Formula & System & Method & Remark & Monolayer thickness (from the uncoated surface's top atom to the molecules', not counting H) [Å] \\
\hline
hydroxylated α-quartz SiO2(0001) (9.7 geminal silanols/nm²) & ordered monolayer of the silanetriol C6H8O3Si (O-H* + R-Si(OH)3 → O-Si(OH)2R* + H2O, R = phenyl), 4.87 molecules/nm², 2 per cell & rev-vdW-DF2 & this kind of calculation missed its lab check; the silanes aren't cross-linked; includes a rearrangement of the surface & 6.1 \\
pristine (0001) face of the α polymorph of Al2O3 & ordered monolayer of the thiol C12H23F3S (R-SH → RS* + H*, R = 12,12,12-trifluorododecyl, H* on a surface anion), 2.56 molecules/nm², 1 per cell & rev-vdW-DF2 & this kind of calculation missed its lab check & 10.5 \\
clean W(110) single-crystal surface & ordered monolayer of the phosphonic acid C12H11O3P (R-PO(OH)2 → RPO3H* + ½ H2, R = biphenyl-4-yl), 4.72 molecules/nm², 2 per cell & rev-vdW-DF2 & this kind of calculation missed its lab check & 11.5 \\
clean Ru(0001) single-crystal surface & ordered monolayer of the alcohol C18H38O (R-OH → RO* + ½ H2, R = octadecyl), 5.29 molecules/nm², 1 per cell & rev-vdW-DF2 & this kind of calculation missed its lab check & 24.4 \\
clean Cu(111) single-crystal surface & ordered monolayer of the phosphonic acid C12H11O3P (R-PO(OH)2 → RPO3H* + ½ H2, R = biphenyl-4-yl), 5.21 molecules/nm², 2 per cell & rev-vdW-DF2 & this kind of calculation missed its lab check & 11.4 \\
bare Mo(110) & ordered monolayer of the phosphonic acid C4H11O3P (R-PO(OH)2 → RPO3H* + ½ H2, R = butyl), 3.58 molecules per nm², 1 per cell & rev-vdW-DF2 & this kind of calculation missed its lab check & 6.8 \\